First-principles data

Task: estimate the rev-vdW-DF2 result for HF(ads) on Si-terminated t-WSi₂(112) (F precoverage = 12.1 nm⁻²) (1.24 nm² cell) (remark: the surface itself rearranges; an adsorbed state may be short-lived; the layer has a lower arrangement that the search missed; the search may have missed a lower arrangement of the layer; may include a further rebuilding of the surface).
Answer: adsorbate F–H bond length 0.94 Å

Q: What does rev-vdW-DF2 give for HF adsorbed on Si-terminated IrSi(011) (axes b < a < c) precovered with 10.2 F per nm² (1.57 nm² cell) (remark: the surface itself rearranges; the layer rearranges into a lower form than its reference; an adsorbed state may be short-lived; the layer has a lower arrangement that the search missed; the search may have missed a lower arrangement of the layer; may include a further rebuilding of the surface)?
A: The adsorbate F–H bond length is 0.95 Å.